Computed values

r2SCAN run on Hf2N2Se (P-3m1) finished: computed band gap = 0.94 eV